Calculated properties

Formula, Symmetry, Theory, Remark, ΔE_mix vs. Fm-3m AlAs and Fm-3m AlP [meV per atom]
Al2AsP, P4/mmm, SevenNet-0 (machine-learned potential), doubtful: the cell and its end members may not have kept one structure, 40.56